chalcopyrite CuAlTe2 by r2SCAN → average volume per atom 27 A^3/atom
Ni2GaS3 (No. 9) by PET-OMat-S (machine-learned potential) → incompressibility 90 GPa
HoFe3B2 (No. 191) by PBEsol+DMFT → largest persistent d-electron local moment in the paramagnet 0.645 μB, largest instantaneous d-shell magnetic moment 1.816 μB, effective mass enhancement 1.840
HfAlS2 (No. 166) by MACE-MPA-0 (machine-learned potential) → minimum optical phonon frequency ω_min at the Γ point (imaginary modes negative) 57.64 cm⁻¹
NiAs-type PdTe, +2.25% shear strain between [1-100] and [0001] by r2SCAN → near-Fermi-level density of states (DOS, window half-width ≈ 0.2 eV) 0.502 states/eV per atom, average vF 5.903 10⁵ m/s, total energy per atom referenced to zero strain 0.572 meV atom⁻¹, σ_shear 0.368 GPa
Ga5N3P2 (No. 160), +1.5% biaxial strain in the (0001) plane by r2SCAN → average volume per atom 15 A^3/atom
Sr4ZnCdO6 (No. 12) by r2SCAN → average volume per atom 16 A^3/atom
Cu2InGaTe4 (No. 25) by PBEsol+D3(BJ) (remark: doubtful: it includes the strain energy of another functional's geometry) → energy difference ΔE with respect to the I-42m ordered configuration 2.160 meV atom⁻¹
InBiSe2 (No. 160), +1.5% uniaxial strain along [1-100] by rVV10 (remark: doubtful: the gap is so narrow that the bands may be inverted) → electron band mass 0.13 mₑ
CsRbCu2SSe (No. 38) by HSE06 (remark: doubtful) → mh* (harmonic average over directions) 0.683 mₑ
21H-SiC (P3m1), +2% biaxial strain in the (0001) plane by PBEsol → mh* (harmonic average over directions) 0.571 mₑ, total energy per atom referenced to zero strain 14.70 meV atom⁻¹, ⟨σ∥⟩ (tension positive) 10.96 GPa; vs experimental value: unstrained SiC (phase not stated): hole mass = 1 m_e (mean value)
C5H4Br2OS2 (C2/c), at 1 GPa by r²SCAN+D3(BJ) → maximum distance from S to its first-shell neighbors 1.767 angstrom, volume change -6.479 %